First-principles data

r2SCAN meta-GGA predicts that AlLuO3 (#156) has a calculated E_gap of 3.42 eV. MACE-MPA-0+D3(BJ) (machine-learned potential) predicts that TiSn4S10 (#164) has a second-order elastic constant C44 of 13.22 GPa and a Hill-averaged Poisson ratio of 0.254. DFT-LDA gives sodium metagallate (#156) an E_f of -1.81 eV atom⁻¹. r2SCAN meta-GGA predicts that iron(III) oxyfluoride (#31) has a net magnetic moment μ of 0.00 μ_B/atom.